Calculated properties

SrMgSn(PO4)2 (space group P-1, triclinic) was studied in r2SCAN, where its vibrational free energy (50 K) equals 82 meV/atom, its vibrational free energy (100 K) equals 80 meV/atom, its vibrational free energy (200 K) equals 70 meV/atom, its vibrational free energy (298 K) equals 52 meV/atom, its vibrational free energy (600 K) equals -34 meV/atom and its vibrational free energy (1000 K) equals -200 meV/atom.